Calculated properties

TASK on r2SCAN geometries predicts that the F-43m InSb host with calcium incorporated at 3.12% of the indium lattice positions (4.5×10²⁰ cm⁻³) (ordered neutral dopants, r2SCAN+rVV10 lattice parameters of the pristine host, spin-orbit coupling neglected) (remark: not checked against measurements) has a number of free holes contributed by each dopant atom of 1. TASK on r2SCAN+rVV10 geometries gives γ-InSe (R3m) with 3.12 at.% of the Se sublattice occupied by As (5.3×10^20 cm^-3) (bulk, neutral dopants in a periodic supercell, site with 3 In neighbors below the layer midplane (along z), pristine r2SCAN+rVV10 lattice constants, 3m site symmetry, SOC neglected) (remark: not checked against measurements; another form is close in energy, and other methods may prefer it) a number of free holes contributed by each dopant atom of 1. TASK on r2SCAN geometries predicts that the F-43m InSb host with silicon incorporated at 3.12% of the antimony lattice positions (4.5×10²⁰ cm⁻³) (ordered neutral dopants, r2SCAN+rVV10 lattice parameters of the pristine host, spin-orbit coupling neglected) (remark: not checked against measurements) has a number of free holes contributed by each dopant atom of 1. LAK on r2SCAN+rVV10 geometries predicts that γ-InSe (R3m) with 3.12 at.% of the Se sublattice occupied by P (5.3×10^20 cm^-3) (bulk, neutral dopants in a periodic supercell, site with 3 In neighbors below the layer midplane (along z), pristine r2SCAN+rVV10 lattice constants, 3m site symmetry, SOC neglected) (remark: not checked against measurements; another form is close in energy, and other methods may prefer it) has a number of free holes contributed by each dopant atom of 1.